DFT results

TiN(100) (Fm-3m) deposited on Ba3TiS5(001) (I4/mcm) | r²SCAN+rVV10 with HSE06 band edges (remark: this method failed a lab check: a barrier's change between two metals on one substrate) | electron barrier 0.366 eV | hole barrier 1.84 eV
Fe(110) (Im-3m) deposited on CdS(110) (F-43m) | r²SCAN+rVV10 with HSE06 band edges (remark: this method failed a lab check: a barrier's change between two metals on one substrate) | electron barrier -0.217 eV | hole barrier 2.33 eV
Au(111) in contact with AlF3(01−12) (rhombohedral trifluoride structure) | r²SCAN+rVV10 with HSE06 band edges | electron barrier 2.33 eV
Y on an InAs(110) substrate | r²SCAN with HSE06 band edges (remark: this method failed a lab check: a barrier's change between two contacts on one III–V crystal; this method failed a lab check: a barrier's change between two nitrides or other such compounds on Si or Ge) | electron barrier -0.533 eV | hole barrier 0.782 eV